Relaxed structures from a DFT study of Gd on Al's site in InAlP2 (P-4m2)

They can include metastable forms and reference structures, such as a clean host or a free molecule. Learned potentials proposed many of the starting structures, and made any amorphous part.

A periodic cell (Al11GdIn12P24), relaxed in r2SCAN with forces of up to 0.13 eV/Å left:
48
Lattice="-4.0164 -8.0328 -5.6938 4.0164 -8.0328 5.6938 -8.0328 4.0164 5.6938" pbc="T T T"
Al -6.126 -6.04 -2.882
Gd -2.004 -6.042 -2.842
P -2.045 -12.09 -1.581
P -6 -4.04 -1.588
P -6.018 -8.022 -1.545
P -2.001 -8.279 -1.376
P -2.005 -3.792 -1.395
In -0.042 -12.021 -0.06
In -8.025 -8.025 0.002
In -7.995 -4.049 -0.046
In -4.06 -3.977 0.049
In -4.056 -8.064 0.062
P -0.239 -14.06 1.404
P -7.777 -2 1.409
P 0.007 -6.025 1.527
P -4.048 -10.073 1.589
P -0.003 -10.085 1.569
P -8.016 -6.02 1.554
P -4.011 -6.017 1.555
P -3.947 -1.974 1.579
P 0.044 -1.967 1.579
Al -2.02 -10.046 2.843
Al -1.988 -6.009 2.824
Al -6.05 -10.053 2.868
Al 1.986 -9.99 2.853
Al -10.015 -6.083 2.858
Al -6.014 -6.018 2.852
Al -5.93 -1.986 2.857
Al -1.954 -1.999 2.862
P -6.026 -8.031 4.142
P -1.987 -8.016 4.098
P 1.967 -8 4.11
P -6.012 -4.005 4.141
P -1.997 -4.015 4.135
P -6.037 -12.054 4.16
P -6.025 0.014 4.158
In 3.964 -8.067 5.64
In -3.982 -7.989 5.645
In -0.013 -8.03 5.69
In -7.979 -4.059 5.742
In -4.002 -4.011 5.684
In -0.006 -4.019 5.697
In -7.992 0.043 5.748
P -4.053 -6.015 7.237
P -0.095 -6.026 7.237
P -4.015 -2.007 7.235
Al -2.066 -6.021 8.548
Al -6.027 -2.011 8.512

A periodic cell (Al11GdIn12P24, charge +2), relaxed in r2SCAN with forces of up to 0.10 eV/Å left:
48
Lattice="-4.0164 -8.0328 -5.6938 4.0164 -8.0328 5.6938 -8.0328 4.0164 5.6938" pbc="T T T"
Al -6.071 -6.03 -2.898
Gd -1.876 -6.027 -2.453
P -6.052 -8.032 -1.581
P -6.053 -4.024 -1.591
P -1.997 -12.143 -1.531
P -2.022 -8.471 -1.309
P -2.035 -3.584 -1.315
In -4.121 -8.074 0.031
In -8.052 -4.033 -0.043
In -4.132 -3.971 0.029
P -7.895 -2.002 1.44
P -8.03 -6.036 1.517
P -4.03 -6.023 1.529
P -0.004 -6.026 1.502
P -0.048 -14.053 1.573
P -4.04 -10.104 1.574
P 0.021 -10.081 1.579
P 0.032 -1.965 1.592
P -3.981 -1.94 1.564
Al -6.064 -10.04 2.845
Al -2.007 -10.036 2.825
Al -10.005 -6.18 2.82
Al -6.044 -6.036 2.831
Al -2.004 -6.024 2.8
Al -5.991 -2.001 2.816
Al -1.983 -2.022 2.833
P -6.048 -12.043 4.128
P -6.027 -8.033 4.118
P -2.011 -8.023 4.09
P -6.019 -4.016 4.096
P -2.007 -4.03 4.1
P -6.042 0.012 4.104
P 2.013 -7.945 4.167
In -4.009 -8.002 5.646
In -0.022 -8.009 5.645
In -4.01 -4.005 5.643
In -0.013 -4.035 5.65
In -4.04 -0.008 5.65
In -8.023 -12.026 5.698
In -8.007 -8.057 5.688
In -7.949 -4.077 5.725
In -7.972 0.062 5.735
P -4.027 -6.002 7.208
P -0.052 -6.023 7.234
P -4.018 -2.006 7.198
Al -2.048 -6.003 8.526
Al -6.003 -5.874 8.508
Al -6.015 -2.014 8.489

A periodic cell (Al11GdIn12P24, charge +1, atomic moments summing to 0.6 μB), relaxed in r2SCAN with forces of up to 0.15 eV/Å left:
48
Lattice="-4.0164 -8.0328 -5.6938 4.0164 -8.0328 5.6938 -8.0328 4.0164 5.6938" pbc="T T T"
Al -6.097 -6.038 -2.905
Gd -1.948 -6.045 -2.66
P -2.025 -12.114 -1.558
P -6.033 -8.022 -1.562
P -6.023 -4.038 -1.595
P -2.021 -3.699 -1.359
P -2.014 -8.381 -1.335
In -8.023 -4.037 -0.055
In -4.096 -3.979 0.038
In -4.089 -8.06 0.052
P -7.831 -2.004 1.425
P -0.134 -14.06 1.48
P -8.019 -6.018 1.532
P 0.003 -6.027 1.523
P -4.043 -10.085 1.59
P 0.007 -10.09 1.568
P -4.022 -6.016 1.556
P -3.957 -1.958 1.575
P 0.04 -1.967 1.581
Al -2.009 -10.038 2.832
Al -10.009 -6.134 2.833
Al -6.033 -6.021 2.848
Al -1.993 -6.013 2.817
Al -5.954 -1.99 2.84
Al -1.961 -2.011 2.848
Al -6.058 -10.041 2.86
P -6.044 -12.049 4.143
P -6.026 -8.028 4.134
P -2.006 -8.019 4.098
P 1.988 -7.977 4.133
P -6.016 -4.005 4.125
P -2.003 -4.019 4.124
P -6.031 0.015 4.137
In -3.999 -7.997 5.65
In -8.047 -8.034 5.652
In -0.02 -8.025 5.663
In 3.99 -8.044 5.662
In -7.967 -4.061 5.736
In -4.008 -4.007 5.668
In -0.01 -4.019 5.675
In -7.984 0.043 5.743
In -4.02 0.004 5.677
P -4.04 -6.01 7.222
P -0.077 -6.025 7.23
P -4.015 -2.005 7.218
Al -2.058 -6.013 8.536
Al -6.029 -5.927 8.523
Al -6.022 -2.013 8.504

A periodic cell (Al23GdIn24P48), relaxed in r2SCAN:
96
Lattice="0 8.0328 11.3876 8.0328 -12.0491 0 8.0328 12.0491 0" pbc="T T T"
In 8.03 -4.004 -0.001
In 12.041 0.002 -0.001
P 7.786 -10.041 1.389
P 4.254 2.014 1.391
P 8.027 -6.013 1.546
P 12.039 -2.002 1.549
P 8.08 2.01 1.536
P 11.99 2.011 1.537
P 4.009 6.037 1.547
P 8.027 6.015 1.537
P 12.045 6.016 1.535
P 4.008 -2.025 1.555
P 8.026 -1.996 1.551
P 8.031 10.021 1.557
Al 6.014 -6.028 2.84
Al 10.032 -1.96 2.847
Al 6.103 2.01 2.825
Al 10.034 2.004 2.848
Al 13.967 2.008 2.823
Al 6.02 6.025 2.838
Al 10.035 5.971 2.829
Al 6.013 10.041 2.844
Al 10.034 -5.91 2.851
Al 6.019 -2.01 2.85
Gd 2.001 2.001 2.868
Al 10.035 9.924 2.865
P 6.02 -4.022 4.14
P 6.027 0.005 4.137
P 14.055 0.004 4.135
P 6.025 4.015 4.133
P 10.037 3.991 4.139
P 14.047 4.012 4.134
P 10.037 7.935 4.146
P 6.023 8.031 4.136
P 10.041 -3.932 4.15
P 10.04 0.021 4.156
P 2.009 4.29 4.282
P 10.033 11.774 4.301
In 8.027 -4.01 5.691
In 4.055 -0.043 5.737
In 8.029 -0.002 5.699
In 12.053 -0.002 5.698
In 8.034 4.011 5.684
In 12.039 4.014 5.684
In 4.052 4.069 5.731
In 16.027 4.072 5.722
In 4.018 8.043 5.693
In 8.028 8.017 5.691
In 12.044 8.021 5.688
In 7.986 12.007 5.745
P 8.029 -2.009 7.25
P 4.006 2.017 7.216
P 8.028 2.01 7.242
P 12.046 2.01 7.237
P 8.034 6.007 7.237
P 12.036 6.013 7.236
P 8.037 14.074 7.216
P 8.007 -5.992 7.276
P 4.03 6.06 7.277
P 4.008 10.043 7.252
P 8.007 10 7.273
P 12.062 10.003 7.27
Al 6.028 -2.021 8.549
Al 10.034 -2.008 8.546
Al 6.006 2.023 8.516
Al 10.037 2.012 8.536
Al 2.001 6.029 8.548
Al 6.042 6.022 8.541
Al 10.034 6.017 8.535
Al 14.025 6.019 8.54
Al 10.034 10.033 8.539
Al 6.032 14.071 8.512
Al 10.036 14.064 8.525
Al 6.006 10.024 8.552
P 5.994 0.019 9.792
P 10.036 0.006 9.834
P 2.002 4.014 9.832
P 6.025 4.015 9.83
P 10.04 4.015 9.837
P 14.055 4.011 9.827
P 2.001 8.035 9.845
P 6.046 8.011 9.827
P 10.041 8.024 9.829
P 14.026 8.013 9.817
P 6.047 12.068 9.79
P 10.036 12.054 9.815
In 7.989 0.046 11.336
In 16.024 7.981 11.348
In 4.05 12.099 11.336
In 4.015 4.012 11.379
In 12.05 4.025 11.385
In 4.043 7.984 11.35
In 8.038 8.036 11.386
In 8.03 12.047 11.372
In 12.041 12.047 11.371
In 8.026 16.06 11.382

A periodic cell (Al11GdIn12P24, charge +1, net moment 1 μB), relaxed in HSE06 with forces of up to 0.12 eV/Å left:
48
Lattice="-4.0164 -8.0328 -5.6938 4.0164 -8.0328 5.6938 -8.0328 4.0164 5.6938" pbc="T T T"
Al -6.1 -6.037 -2.893
Gd -1.954 -6.04 -2.674
P -2.023 -12.112 -1.557
P -6.037 -8.026 -1.557
P -6.026 -4.036 -1.587
P -2.011 -8.392 -1.321
P -2.017 -3.68 -1.343
In -4.09 -8.067 0.05
In -8.021 -4.042 -0.046
In -4.093 -3.973 0.04
P -7.813 -2 1.405
P -0.167 -14.061 1.456
P -8.024 -6.025 1.534
P -4.024 -6.017 1.547
P 0.003 -6.022 1.517
P -4.041 -10.093 1.584
P 0.009 -10.087 1.57
P -3.959 -1.952 1.573
P 0.036 -1.964 1.578
Al -2.008 -10.04 2.837
Al -10.014 -6.133 2.837
Al -6.033 -6.023 2.848
Al -1.994 -6.012 2.816
Al -5.954 -1.994 2.839
Al -6.058 -10.044 2.859
Al -1.964 -2.012 2.851
P -6.038 -12.049 4.144
P -6.028 -8.03 4.134
P -2.001 -8.016 4.096
P 1.989 -7.977 4.134
P -6.013 -4.008 4.128
P -2.009 -4.02 4.126
P -6.029 0.012 4.134
In -3.994 -7.994 5.643
In -8.048 -8.028 5.652
In -0.016 -8.018 5.662
In -7.96 -4.063 5.741
In -4.009 -4.009 5.676
In -0.009 -4.028 5.669
In -7.977 0.049 5.742
In -4.025 0.003 5.679
P -4.038 -6.013 7.221
P -0.074 -6.024 7.233
P -4.018 -2.003 7.217
Al -2.056 -6.014 8.537
Al -6.025 -5.925 8.526
Al -6.022 -2.012 8.506
In -4.04 -4.03 11.35

A periodic cell (Al11GdIn12P24), relaxed in HSE06 with forces of up to 0.12 eV/Å left:
48
Lattice="-4.0164 -8.0328 -5.6938 4.0164 -8.0328 5.6938 -8.0328 4.0164 5.6938" pbc="T T T"
Al -6.122 -6.039 -2.879
Gd -2.004 -6.037 -2.842
P -2.044 -12.089 -1.579
P -6.005 -4.042 -1.58
P -6.022 -8.024 -1.543
P -2.001 -8.295 -1.362
P -2.002 -3.77 -1.379
In -0.044 -12.024 -0.058
In -8.024 -8.025 0.005
In -7.999 -4.048 -0.045
In -4.057 -8.068 0.063
In -4.058 -3.973 0.051
P -0.258 -14.064 1.384
P -7.761 -1.998 1.388
P -4.01 -6.017 1.548
P 0.005 -6.02 1.525
P -4.046 -10.075 1.584
P 0 -10.081 1.564
P -8.02 -6.019 1.553
P -3.952 -1.97 1.575
P 0.039 -1.97 1.576
Al -2.017 -10.051 2.843
Al -1.99 -6.009 2.827
Al -6.047 -10.052 2.867
Al 1.988 -9.986 2.853
Al -10.021 -6.086 2.859
Al -6.013 -6.02 2.85
Al -5.931 -1.988 2.855
Al -1.96 -1.999 2.861
P -6.028 -8.031 4.145
P -1.987 -8.019 4.097
P 1.969 -8 4.111
P -6.01 -4.008 4.142
P -2.001 -4.013 4.138
P -6.04 -12.054 4.16
P -6.022 0.012 4.157
In 3.964 -8.071 5.64
In -3.977 -7.989 5.641
In -0.012 -8.026 5.689
In -7.977 -4.055 5.744
In -4.003 -4.013 5.691
In -0.006 -4.022 5.698
In -7.988 0.046 5.749
P -4.049 -6.019 7.237
P -0.089 -6.026 7.238
P -4.016 -2.006 7.236
Al -2.06 -6.021 8.547
Al -6.029 -2.011 8.516

A periodic cell (Al11GdIn12P24, charge +2), relaxed in HSE06:
48
Lattice="-4.0164 -8.0328 -5.6938 4.0164 -8.0328 5.6938 -8.0328 4.0164 5.6938" pbc="T T T"
Al -6.076 -6.036 -2.91
Gd -1.889 -6.024 -2.469
P -6.051 -8.027 -1.572
P -6.046 -4.034 -1.596
P -2.002 -12.137 -1.528
P -2.02 -8.473 -1.308
P -2.035 -3.579 -1.313
In -4.115 -8.072 0.032
In -8.042 -4.028 -0.045
In -4.128 -3.977 0.028
P -7.887 -2.001 1.441
P -8.029 -6.029 1.508
P -4.033 -6.024 1.534
P 0.003 -6.027 1.501
P -0.053 -14.052 1.566
P -4.035 -10.104 1.575
P 0.014 -10.098 1.569
P 0.029 -1.95 1.584
P -3.967 -1.94 1.561
Al -2.005 -10.033 2.833
Al -10.006 -6.18 2.815
Al -6.048 -6.034 2.836
Al -2 -6.018 2.797
Al -5.981 -2.001 2.815
Al -1.977 -2.022 2.842
Al -6.062 -10.038 2.851
P -6.043 -12.043 4.136
P -6.022 -8.032 4.126
P -2.015 -8.013 4.093
P -6.021 -4.013 4.101
P -2.013 -4.032 4.113
P -6.041 0.009 4.111
P 2.008 -7.95 4.165
In -4.007 -8.005 5.648
In -0.024 -8.009 5.643
In -4.018 -4.008 5.649
In -8.03 -12.018 5.688
In -8.012 -8.065 5.677
In -7.948 -4.077 5.728
In -0.014 -4.034 5.651
In -4.041 -0.009 5.657
In -7.971 0.06 5.736
P -4.029 -6.009 7.202
P -0.065 -6.023 7.23
P -4.013 -2.011 7.196
Al -2.056 -6.005 8.531
Al -6.009 -5.876 8.5
Al -6.01 -2.012 8.491

A periodic cell (Al11GdIn12P24, charge +1, net moment 1 μB), relaxed in DD-RSH-CAM with forces of up to 0.15 eV/Å left:
48
Lattice="-4.0164 -8.0328 -5.6938 4.0164 -8.0328 5.6938 -8.0328 4.0164 5.6938" pbc="T T T"
Al -6.104 -6.037 -2.894
Gd -1.953 -6.041 -2.667
P -2.023 -12.115 -1.563
P -6.038 -8.025 -1.564
P -6.025 -4.037 -1.596
P -2.012 -8.405 -1.318
P -2.019 -3.669 -1.342
In -8.019 -4.044 -0.049
In -4.097 -3.971 0.042
In -4.094 -8.068 0.052
P -7.806 -2 1.406
P -0.171 -14.061 1.459
P -8.024 -6.025 1.539
P 0.002 -6.022 1.521
P -4.041 -10.095 1.592
P 0.009 -10.09 1.576
P -4.024 -6.017 1.553
P 0.037 -1.962 1.585
P -3.955 -1.95 1.58
Al -2.008 -10.04 2.837
Al -10.013 -6.138 2.837
Al -6.033 -6.022 2.848
Al -1.994 -6.012 2.815
Al -5.951 -1.994 2.84
Al -6.058 -10.043 2.859
Al -1.961 -2.012 2.853
P -6.038 -12.049 4.138
P -6.028 -8.029 4.128
P -2 -8.016 4.089
P 1.988 -7.973 4.128
P -6.012 -4.008 4.121
P -2.008 -4.021 4.12
P -6.029 0.012 4.128
In -3.993 -7.992 5.641
In -8.048 -8.028 5.65
In -0.016 -8.018 5.661
In -7.957 -4.065 5.742
In -4.009 -4.008 5.676
In -0.009 -4.027 5.668
In -4.025 0.003 5.679
In -7.975 0.05 5.743
P -4.04 -6.013 7.226
P -0.078 -6.024 7.238
P -4.017 -2.003 7.222
Al -2.058 -6.014 8.538
Al -6.026 -5.92 8.526
Al -6.023 -2.012 8.504
In -4.041 -4.031 11.348

A periodic cell (Al11GdIn12P24), relaxed in DD-RSH-CAM with forces of up to 0.16 eV/Å left:
48
Lattice="-4.0164 -8.0328 -5.6938 4.0164 -8.0328 5.6938 -8.0328 4.0164 5.6938" pbc="T T T"
Al -6.127 -6.04 -2.88
Gd -2.004 -6.038 -2.842
P -2.045 -12.091 -1.585
P -6.004 -4.043 -1.589
P -6.022 -8.023 -1.549
P -2.001 -8.304 -1.361
P -2.002 -3.762 -1.379
In -0.044 -12.021 -0.06
In -8.024 -8.025 0.004
In -7.997 -4.05 -0.047
In -4.06 -8.069 0.066
In -4.06 -3.971 0.053
P -0.266 -14.064 1.384
P -7.753 -1.998 1.389
P 0.004 -6.02 1.529
P -4.047 -10.076 1.592
P -0.001 -10.083 1.571
P -8.019 -6.019 1.558
P -4.01 -6.016 1.554
P -3.949 -1.969 1.581
P 0.04 -1.969 1.583
Al -2.017 -10.051 2.844
Al -1.989 -6.008 2.827
Al -6.048 -10.053 2.868
Al 1.987 -9.982 2.853
Al -10.019 -6.09 2.859
Al -6.013 -6.02 2.851
Al -5.926 -1.987 2.856
Al -1.958 -1.999 2.863
P -6.027 -8.031 4.139
P -1.986 -8.018 4.089
P 1.967 -7.997 4.106
P -6.009 -4.007 4.136
P -2 -4.013 4.132
P -6.04 -12.054 4.155
P -6.022 0.013 4.152
In 3.962 -8.072 5.638
In -3.975 -7.987 5.639
In -0.013 -8.026 5.689
In -7.974 -4.057 5.746
In -4.003 -4.013 5.69
In -0.005 -4.022 5.698
In -7.987 0.048 5.751
P -4.051 -6.019 7.242
P -0.093 -6.026 7.242
P -4.016 -2.006 7.241
Al -2.062 -6.021 8.548
Al -6.03 -2.011 8.514

A periodic cell (Al11GdIn12P24, charge +2), relaxed in DD-RSH-CAM:
48
Lattice="-4.0164 -8.0328 -5.6938 4.0164 -8.0328 5.6938 -8.0328 4.0164 5.6938" pbc="T T T"
Al -6.078 -6.036 -2.912
Gd -1.886 -6.024 -2.458
P -6.052 -8.026 -1.58
P -6.046 -4.034 -1.606
P -2.002 -12.141 -1.533
P -2.021 -8.487 -1.305
P -2.036 -3.566 -1.311
In -4.12 -8.073 0.034
In -8.041 -4.03 -0.049
In -4.134 -3.975 0.03
P -7.883 -2.001 1.443
P -8.029 -6.029 1.514
P -4.033 -6.024 1.54
P 0.003 -6.027 1.504
P -0.053 -14.052 1.573
P -4.035 -10.108 1.583
P 0.014 -10.101 1.575
P -3.964 -1.937 1.568
P 0.03 -1.948 1.591
Al -2.005 -10.033 2.833
Al -10.006 -6.186 2.815
Al -6.048 -6.033 2.835
Al -1.999 -6.018 2.796
Al -5.979 -2.002 2.813
Al -1.975 -2.022 2.844
Al -6.062 -10.037 2.851
P -6.044 -12.042 4.129
P -6.023 -8.03 4.119
P -2.014 -8.013 4.085
P -6.02 -4.012 4.094
P -2.013 -4.032 4.107
P -6.041 0.008 4.103
P 2.008 -7.946 4.16
In -4.006 -8.003 5.645
In -0.025 -8.009 5.642
In -4.018 -4.008 5.648
In -0.014 -4.034 5.649
In -8.03 -12.017 5.688
In -8.012 -8.066 5.676
In -7.945 -4.08 5.729
In -4.041 -0.009 5.655
In -7.968 0.062 5.738
P -4.03 -6.009 7.208
P -0.068 -6.023 7.235
P -4.013 -2.011 7.201
Al -2.057 -6.005 8.531
Al -6.009 -5.87 8.5
Al -6.011 -2.013 8.489
